Computed values

DFT-PBEsol predicts that RbAgPtF6 in P312 has a lowest optical phonon frequency at Γ (imaginary shown as negative) of 29.88 cm-1, a relative permittivity εr (electronic contribution, averaged over directions) of 2.434, a polarization-averaged long-wavelength refractive index of 1.560 and a birefringence (ne − no) of -0.168.